Computed values

DFT (PBEsol) predicts that Al4PtCo2 in C2/m has a density of states within about 0.4 eV of the Fermi level of 0.415 states/eV per atom.
DFT (PBEsol) predicts that Nb4B2SnP in P-6m2 has a density of states within about 0.4 eV of the Fermi level of 0.357 states/eV per atom.
HSEsol predicts that a lead substitutional on indium (PbIn) (6-fold site) in Sn3In7 in P6_3mc (1-in-28 replacement) has a density of states within about 0.4 eV of the Fermi level of 0.447 states/eV per atom.
r2SCAN meta-GGA predicts that the AuPd2Pt(10-10) surface in R-3m (8.0 Å slab) has a surface energy of 1.59 J/m².
AM05 gives Ni3Rh3Nb2 in Pmmm a density of states within about 0.4 eV of the Fermi level of 0.643 states/eV per atom.
r2SCAN meta-GGA gives the CuZr8(001) surface in I4/mmm (4.2 Å slab) a surface energy of 1.38 J/m².
MS1 predicts that a gallium substitutional on zirconium (GaZr) in AlB2-type ZrB2 (1-in-8 replacement) has a substitution energy of 4.98 eV.
BLYP gives a (100) film of Fe2Pd3Ni (about 12 Å thick ({112} on the underlying tetragonal axes), with Mn for the outermost Fe) a density of states within about 0.2 eV of the Fermi level of 0.787 states/eV per atom, a spin polarisation near the Fermi level of -59.05 % and a largest spin moment on one atom of 4.029 μB.
DFT-LDA predicts that neutral zirconium on the scandium site (ZrSc) (site 3 of 4) in Al2ZrSc9 in P4/mmm (24-atom supercell, referenced to the pure elements) (remark: doubtful: it includes the strain energy of another functional's geometry) has a defect formation energy of 0.06 eV.
DFT (PBEsol) predicts that a titanium substitutional on indium (TiIn) in Al2InBN4 in P-42m (1-in-8 replacement) has a substitution energy of -2.74 eV.
r2SCAN meta-GGA predicts that NiCo6Ti5 in Immm has an energy of formation of -0.27 eV per atom.
HSE06 hybrid DFT gives Sn substituting for In (next to 1 As and 3 Sb) in In2Al4AsSb5 in P1 (1 in 4) (remark: doubtful: it includes the strain energy of another functional's geometry) a substitution energy of 1.13 eV.
r²SCAN+D3(BJ) gives a tellurium substitutional on selenium (TeSe) in a sheet of MgPSe3 (1-in-24 replacement) an electron affinity of 3.76 eV.
r2SCAN meta-GGA predicts that Mg2Ge2P3Sb in C2 has a bulk modulus of 63 GPa.
BEEF-vdW gives Al2Ag2SSe3 in C2 a median energy of the optical transitions of 5.529 eV.
HSE06 hybrid DFT predicts that Se substituting for Cl in La3Ga4Cl in I4/mcm (1 in 4) has a density of states within about 0.4 eV of the Fermi level of 0.259 states/eV per atom.
r2SCAN meta-GGA gives a silicon substitutional on germanium (SiGe) in ThGe in Fm-3m (1-in-16 replacement) a density of states within about 0.4 eV of the Fermi level of 0.317 states/eV per atom.
HSE06 hybrid DFT gives the Sn2Nb(100) surface in I4/mmm (3.6 Å slab) a density of states within about 0.2 eV of the Fermi level of 0.758 states/eV per atom.
DFT (PBEsol) gives a neutral Te vacancy in Zn4S3Te in P-4m2 (32-atom cell, from the pure elements) a defect formation energy of 2.71 eV.
rVV10 gives Nb2Sn2S7Se in P3m1 a density of states within about 0.4 eV of the Fermi level of 0.375 states/eV per atom.
DFT (PBEsol) gives PdIrAg6Ru in Imm2 a calculated band gap of 0.00 eV.
PBEsol+SOC predicts that Fe2YbGe2 in I4/mmm (remark: 4f moments left out) has a density of states within about 0.2 eV of the Fermi level of 0.861 states/eV per atom, a largest spin moment on one atom of 1.209 μB and a largest orbital moment on one atom, in size of 0.033 μB.
r2SCAN meta-GGA gives P substituting for As (4-fold site) in Ca2Cu4GeAs3 in C222 (1 in 9) a substitution energy of -0.03 eV.
HSE03 gives an arsenic substitutional on sulfur (AsS) (site 1 of 2) in Cd7S4Se3 in R3 (1-in-8 replacement) (remark: doubtful: the moment doesn't fit the electron count, so bands are partly filled on this k-mesh) a calculated gap between filled and empty levels of 0.000 eV, a net spin moment of the cell of 0.817 μB and a largest spin moment on one atom of 0.160 μB.
DFT-LDA predicts that the In8Co(10-10) surface in P-62m (13.5 Å slab) has a work function of 4.09 eV.
r²SCAN+rVV10 gives Ag2CdSiS2Se2 in Fmm2 an energy of formation of -0.50 eV per atom.
vdW-DF3-opt2 gives a (110)-oriented surface of lautite (CuAsS) (7.1 Å slab) (remark: doubtful: it includes the strain energy of another functional's geometry) a surface energy of 0.72 J/m².
r²SCAN+rVV10 predicts that NiFeHf6 in C2/m has a density of states within about 0.4 eV of the Fermi level of 0.979 states/eV per atom.
r2SCAN meta-GGA gives a phosphorus substitutional on nitrogen (PN) (next to 3 Mo and 2 Zr) in MoZrN2 in P-6m2 (1-in-16 replacement) a substitution energy of 1.32 eV.
r2SCAN meta-GGA gives neutral antimony on the gold site (SbAu) in AuSb in Fm-3m (Sb-rich limit, 32-atom supercell) (remark: doubtful) a defect formation energy of 0.38 eV.
HSE06 hybrid DFT gives Y2Ga3Al3 in R-3m (remark: doubtful: it includes the strain energy of another functional's geometry) an energy of formation of -0.53 eV per atom.
HISS+SOC gives the In2SeS(100) surface in Pmn2_1 (10.1 Å slab) a calculated band gap of 2.18 eV.